First-principles data

Compound, Case, Theory, Remark, Nuclear quadrupole coupling constant C_Q of ¹⁷O [MHz]
amorphous InGaZnO4 generated with a cooling rate of 3 K/ps, "O atom (bonded to 2 In and 1 Ga at 1.86 to 2.17 Å), defect-free, melt-quenched sample 8", r2SCAN with semicore states, such values missed their lab check; a learned potential made the glass, 5.46